| compound | space group | case | theory | remark | result | measured |
|---|---|---|---|---|---|---|
| B11 TiCu (100) | - | 9.4 Å film | LDA | - | density of states N(E) averaged over approximately E_F ± 0.2 eV 0.788 states/eV per atom | - |
| ordered WS1.5Te0.5 | Pmn21 | sheet, 1 layer | PBE+D3(BJ) | - | average nearest-neighbour interatomic distance 2.459 Å; out-of-plane distance between the outermost atoms 3.531 Å; unit cell dimension a 3.245 Å; lattice parameter b 5.577 Å | - |
| C15 Laves phase BaPd2 | Fd-3m | neutral nitrogen interstitial defect, 24-atom cell, Pd-rich | PBE | doubtful: it includes the strain energy of another functional's geometry | formation energy E_f 1.44 eV | - |
| ZrTiSi2 | Pmn21 | - | rev-vdW-DF2 | doubtful: it includes the strain energy of another functional's geometry | E_f -0.84 eV per atom | - |
| Ni4GeSi3 | Pmm2 | As substituting for Si (next to 6 Ni and 4 Si), 16.7% As | PBEsol | - | density of states N(E) averaged over approximately E_F ± 0.4 eV 0.373 states/eV per atom | - |
| PdNiGe2 (010) | P21/m | 7.0 Å film | PBEsol | - | work function Φ 4.56 eV | - |
| InGaS2 | R3m | sheet, 1 layer | LDA | - | cleavage energy 0.18 J m-2 | - |
| ordered FeTe0.5Se0.5 (11-20) | R-3m | 5.5 Å film | PBEsol | doubtful | average nearest-neighbour interatomic distance 2.338 Å; film thickness (nucleus to nucleus) 3.882 Å; minimum interatomic distance 2.187 Å | - |
| indium(III) nitride | - | (110) film, about 11 Å thick, with B for the outermost In | MS2 | - | E_vac − E_CBM 5.84 eV | - |
| orthorhombic antimony triselenide | - | - | r2SCAN+D3(BJ) | - | unit cell dimension a 12.03 Å; lattice parameter b 3.987 Å; unit-cell parameter c 11.55 Å | a = 11.68 Å (300 K, on the paper's own axes) |
| ordered BeBr0.5Cl1.5 | Cm | - | PBE+D3(BJ) | - | calculated VBM–CBM gap 6.07 eV | - |
| anatase TiO2 | I41/amd | neutral O vacancy, 30-atom cell | PBEsol | doubtful | total spin moment per cell 0.381 Bohr magnetons; highest spin moment of any atom 0.040 Bohr magnetons | - |
| In3GaAl2As6 | P3m1 | neutral antisite gallium on the arsenic sublattice (site 2 of 6), 36-atom cell, from the pure elements | PBEsol+D3(BJ) | doubtful: it includes the strain energy of another functional's geometry | formation energy E_f 1.92 eV | - |
| In3Ga3PAs5 | R3 | neutral arsenic monovacancy (site 3 of 3), 24-atom cell | PBEsol | - | average nearest-neighbor outward relaxation at the defect site -0.290 Å; max. displacement of host atoms 1.055 Å | - |
| ordered In0.5Al0.5N (100) | Pna21 | 8.6 Å film | PET-OMAD-S (machine-learned potential) | - | specific surface energy 1.71 J m-2 | - |
| nickel disilicide (311) | Fm-3m | 8.1 Å film | vdW-DF2 | - | work function Φ 4.96 eV | NiSi2 (Fm-3m): work function 5.03 eV |
| MnNiSeTe | P3m1 | - | PBE | - | density of states N(E) averaged over approximately E_F ± 0.2 eV 0.473 states/eV per atom; average electron speed at the Fermi level 3.905 10⁵ m/s; spin polarization P close to the Fermi level 37.81 %; highest spin moment of any atom 3.704 Bohr magnetons | - |
| ordered W0.5Mo0.5O3 | Pm | sheet, 1 layer | HSE06@PBE | doubtful | E_vac − E_CBM 6.56 eV | - |
| PtCuAl | Ima2 | - | SevenNet-0 (machine-learned potential) | doubtful: it relaxed to a cell whose proportions differ from the given one's by over 8% | min. optical phonon freq. at Γ (imag. as negative) -37.87 cm⁻¹ | - |
| layered hexagonal AlN | P63/mmc | (11-20) surface, 6.6 Å film | HSE06 | - | calculated VBM–CBM gap 3.08 eV | bulk AlN (phase not stated): band gap 6.2 eV (298 K, second group's measurement, ±0.1 eV, optical absorption) |
| Ta6SnPb | Pm-3 | - | WC | doubtful | density of states N(E) averaged over approximately E_F ± 0.4 eV 0.895 states/eV per atom | - |
| rock salt manganese monoxide (001) | Fm-3m | 4.3 Å film | PBEsol | not the ground state | specific surface energy 0.60 J m-2 | - |
| ordered Sc0.5Al0.25Ga0.25N | Cm | - | PET-MAD-S 1.6 (machine-learned potential) | - | E_f -1.46 eV per atom | - |
| CoNiSi4 (11-20) | R-3m | 7.5 Å film | PBEsol | - | specific surface energy 1.76 J m-2 | - |
| NbW (100) | Cmmm | 11.2 Å film | PBEsol | - | specific surface energy 3.67 J m-2 | - |
| ordered Ge0.25Si0.75 | Cmcm | - | PBEsol | - | unit cell dimension a 7.775 Å; lattice parameter b 10.98 Å; unit-cell parameter c 3.892 Å | - |
| PtNiAl2 (100) | P21 | 14.2 Å film | PBEsol | - | work function Φ 4.55 eV | - |
| B4N3As | Pmm2 | Ge substituting for B (next to 4 N), 6.25% Ge | PBE | doubtful | density of states N(E) averaged over approximately E_F ± 0.4 eV 0.070 states/eV per atom | - |
| ordered In0.5Ga0.5Te | P63mc | sheet, 2 layers | SevenNet-0+D3(BJ) (machine-learned potential) | - | cleavage energy 0.32 J m-2 | - |
| ordered CsPbBr0.25Cl2.75 | Pm | - | LDA | - | hole eff. mass (directional harmonic avg.) 1.601 m0; formation energy referenced to the Pnma phases of CsPbBr3 and CsPbCl3 0.812 meV atom⁻¹ | - |
| Pd7Se2 | P21/c | (010) surface, 5.3 Å film | PBEsol | - | average nearest-neighbour interatomic distance 2.417 Å; film thickness (nucleus to nucleus) 5.152 Å; minimum interatomic distance 2.346 Å | - |
| Ti3MoCN | Imm2 | - | PET-OMat-S (machine-learned potential) | without LO-TO splitting | maximum zone-center phonon frequency (no LO-TO splitting) 684 cm⁻¹ | - |